Calculated properties

Task: estimate the HSE06 result for GaAuZr (space group P6₃/mmc, no. 194).
Answer: average DOS within approximately ±0.2 eV of the Fermi level 0.529 states/eV per atom